First-principles data

crystal & case & theory & remark & Cl–Ti bond length [Å] & closest Cl–Hf contact distance to the surface [Å] & max. Cl-Hf bond length (adsorbate-substrate) [Å] & height relative to the topmost heavy atom of the surface before adsorption [Å] \\
\hline
non-crystalline HfO$_{2}$ carrying 6.7 fluorine atoms per nm² of surface & Cl atom (bonded to Ti, and to 2 Hf of the surface) of intact adsorbed TiCl4, adsorbate coverage of 0.84 per nm² & r2SCAN+rVV10 & one small patch, and a learned potential made the glass; the surface is metastable, as it has a lower form; a bond of the surface opens & 2.48 & 2.62 & 2.89 & -1.4 \\